compound	symmetry	case	functional	remark	result	lab value
lithium bismuthate	R-3, #148	-	r2SCAN meta-GGA	-	crystal density 7.050 g cm⁻³; ⟨d_NN⟩ 2.089 Å; a-axis lattice constant 5.457 Å; cell length c 14.46 Å; mean distance d_avg of the 6 nearest atoms from the Bi site 2.119 Å	-
AuFeTe2	Cm	+4.5% uniaxial strain along [100]	GGA-PBEsol	-	net spin moment 0.00 μB/atom	-
Sn4C9Si3	P3m1, #156	-	MACE-MPA-0 (machine-learned potential)	without LO-TO splitting	maximum zone-center phonon frequency (no LO-TO splitting) 1081 cm-1	-
Ba3GeSe4	P4/mmm, #123	-	GGA-PBEsol	-	C13 13.16 GPa; C33 99.20 GPa; C44 13.54 GPa; Poisson's ratio (Voigt–Reuss–Hill average) 0.271; longitudinal wave speed c_L in a polycrystal 3.783 km/s; transverse sound velocity v_t of the polycrystalline aggregate 2.121 km/s	-
CsCl-type ruthenium monoaluminide	-	ε_biax = +2% in the (111) plane	rev-vdW-DF2	-	mean density of states in a window of roughly ±0.2 eV centred on E_F 0.833 states/eV per atom; mean magnitude of the group velocity on the Fermi surface 5.326 10⁵ m/s; energy difference ΔE with respect to the unstrained lattice 13.42 meV atom⁻¹; avg. in-plane stress (+ = tension) 7.673 GPa	-
Mo4SSe7	Pm, #6	+1.5% biaxial strain in (001), no Poisson relaxation	rev-vdW-DF2	-	effective mass of electrons 0.75 mₑ	-
chalcopyrite zinc germanium diphosphide	-	uniaxial [001] strain of +1%	GGA-PBEsol	-	min. optical phonon freq. at Γ (imag. as negative) 93.16 cm-1; average ε_∞ 12.27; polarization-averaged long-wavelength refractive index 3.503	unstrained ZnGeP2 (I-42d): refractive index 3.14 (at 2300 nm); unstrained ZnGeP2 (chalcopyrite, I-42d): electronic permittivity 10.07
cesium silicofluoride	Fm-3m, #225	+2% axial strain along [111] at fixed cross-section	GGA-PBEsol	-	min. optical phonon freq. at Γ (imag. as negative) 56.38 cm-1; average ε_∞ 2.033; polarization-averaged long-wavelength refractive index 1.426; birefringence Δn (n_e − n_o) -0.001	unstrained Cs2SiF6 (cubic, Fm-3m): refractive index 1.391 (at 589 nm)
titanium(IV) oxide	P3221, #154	ε_biax = -0.8% in the (0001) plane	Buckingham (force field)	-	min. optical phonon freq. at Γ (imag. as negative) 52.92 cm-1	-
Mn2TiMoO7 (manganese titanium molybdenum oxide)	Cm, #8	-	PBE+U	-	direction-averaged hole mass m_h (harmonic mean) 1.359 mₑ; maximum site-projected spin moment 4.508 Bohr magnetons	-
Hg2Cd2S3Se	P3m1, #156	-	SevenNet-l3i5 (machine-learned potential)	-	V/N 27.6 Å³ per atom	-
LiAg2Cd intermetallic	Fm-3m, #225	same cell size and shape as MgAg2Cd	GGA-PBE	-	mean density of states in a window of roughly ±0.2 eV centred on E_F 0.304 states/eV per atom; mean magnitude of the group velocity on the Fermi surface 11.77 10⁵ m/s	-
SnSiO4	C2, #5	-	DFT-LDA	-	effective mass of electrons 0.71 mₑ	-
MoWO5 (molybdenum tungsten oxide)	Pmc21, #26	-	DFT-LDA	-	mean density of states in a window of roughly ±0.4 eV centred on E_F 0.354 states/eV per atom	-
Pb2TiSnO6 (lead titanium tin oxide)	I4mm, #107	-	GGA-PBE	-	heat of formation -1.86 eV/atom	-
IrWO5	Amm2	-0.8% biaxial strain in the (001) plane	GGA-PBE	-	net spin moment 0.00 μB/atom	-
HfNi3Si3Ge	Pm, #6	-	GGA-PBE	-	mean distance d_avg of the 7 nearest atoms from the Ni site 2.458 Å	-
Mn3Ir intermetallic	P63/mmc, #194	uniaxial [1-100] strain of +4.5%	WC	-	mean density of states in a window of roughly ±0.2 eV centred on E_F 1.091 states/eV per atom	-
TlI-type thallium monobromide	-	-	HSE06@PBE	-	theoretical E_g (direct) 2.736 eV	TlBr (CsCl structure, Pm-3m): smallest direct gap 3.02 eV (4.2 K, X6+ to X6-)
HfZrS4 (hafnium zirconium sulfide)	-	2D slab, both in-plane lattice constants changed by +0.75%	GGA-PBEsol	-	theoretical electronic band gap 1.16 eV	-
AlPb2TaO6 (aluminum lead tantalum oxide)	Fm-3m, #225	-	SevenNet-0 (machine-learned potential)	-	compression modulus 175 GPa	-
PdCdSi (palladium cadmium silicide)	Fmmm, #69	-	AM05	-	mean density of states in a window of roughly ±0.2 eV centred on E_F 0.334 states/eV per atom	-
Co2InSb (cobalt indium antimonide)	P21, #4	+1.5% axial strain along [001] at fixed cross-section	DFT-LDA	-	theoretical electronic band gap 0.00 eV	-
delta-Al3Ni2	P-3m1, #164	-	MACE-MPA-0 (machine-learned potential)	-	heat of formation -0.61 eV/atom	formation enthalpy -282.6 kJ/mol, or -0.5858 eV/atom (δ)
Al8Te2Se3S3	Cm	-	PET-OMat-S+D3(BJ) (machine-learned potential)	-	compression modulus 27 GPa	-
Ba2ZrTiO6 (barium zirconium titanium oxide)	Amm2, #38	-	GGA-PBE	-	crystal density 5.986 g cm⁻³; ⟨d_NN⟩ 2.203 Å; a-axis lattice constant 4.160 Å; lattice constant b 8.245 Å; cell length c 8.246 Å; mean distance d_avg of the 12 nearest atoms from the Ba site 2.924 Å	-
Sc2In2SeS3Te2	-	2D slab	GGA-PBEsol	doubtful: the result may have an error that comes from the set-up or the analysis	In-site bond distance averaged over the first neighbor shell 2.786 Å	-
PtNi3 intermetallic	C2/m, #12	uniaxial [001] strain of +1%	GGA-PBEsol	-	net spin moment 0.59 μB/atom	unstrained Ni0.75Pt0.25 (alloy): saturation moment per atom 0.44 μB
InGaP2 (indium gallium phosphide)	R3m, #160	same cell size and shape as InGaAs2	PET-OMAD-S (machine-learned potential)	-	min. optical phonon freq. at Γ (imag. as negative) 66.72 cm-1	-
Ag2HgSiTe4	I-42m, #121	-	MACE-MPA-0+D3(BJ) (machine-learned potential)	-	Voigt–Reuss–Hill shear modulus 10.29 GPa; Young's modulus E in the Hill approximation 28.57 GPa; C11 51.35 GPa; C12 38.39 GPa; C13 38.55 GPa; C33 48.21 GPa	-
CoPdNi6	P4/mmm	-	EAM (force field)	-	V/N 11.5 Å³ per atom	-
BaSrZrSnO6	F-43m, #216	ε_biax = -2% in the (001) plane	DFT-LDA	-	V/N 13.2 Å³ per atom	-